Al₃Zr₃C₅ (#194) by PBEsol → total magnetic moment per atom 0.00 Bohr magnetons per atom
TiZn2Ge (P4/mmm) by linear response in r2SCAN → λ 0.21
BaNd2NiO5 (Immm) by r2SCAN+U, quasi-harmonic to first order → average linear thermal expansion coefficient at 300 K (r2SCAN+U) 13.0 ×10⁻⁶ K⁻¹, mean αL (r²SCAN+U, 300–1000 K) 14.05 ×10⁻⁶ K⁻¹, mode-averaged Gruneisen parameter ⟨γ⟩ at T = 300 K calculated with r²SCAN+U 2.12, r2SCAN+U thermal pressure coefficient at 300 K 5.02 MPa/K
orthorhombic W₂C by the Boltzmann equation for a metal (on r2SCAN's electron-phonon coupling, with PBEsol's spin-orbit correction) → conduction-electron mean free path at 300 K calculated with r2SCAN plus any correction for spin-orbit interaction 3.1 nm, r2SCAN electron-phonon resistivity at 300 K, SOC-corrected where applicable 45.84 μΩ cm, r2SCAN square-wire resistivity ρ (w = 8 nm, T = 300 K, any SOC correction included) 51.7 μΩ cm, electron transport relaxation time τtr at 300 K (Drude model, r2SCAN, incl. any SOC correction) 5.7 fs, r2SCAN electrical resistivity anisotropy ratio (max/min, including any SOC correction) 1.55, lowest principal value of ρe-ph at 300 K from r2SCAN with any correction for spin-orbit interaction 39.60 μΩ cm